First-principles data

## AlB2-type yttrium diboride [P6/mmm]
r2SCAN, harmonic results
highest r2SCAN phonon frequency: 683 cm⁻¹
lowest r2SCAN phonon frequency at zone-boundary points q = G/2 (negative if imaginary): 148 cm⁻¹
ratio of the frequencies just above and just below the lowest phonon gap in r2SCAN (1 for a gapless spectrum): 1.32
CV per unit volume at 298 K (r²SCAN, harmonic): 2.454 MJ/(m³·K)

## Lu2Ru [I4/mcm]
DFT (r2SCAN) results
formation energy per atom: -0.4 eV/atom